- NbMo in Cmmm, (100)-oriented surface, 11.3 Å thick: WC (remark: doubtful: it includes the strain energy of another functional's geometry) surface energy 3.35 J/m2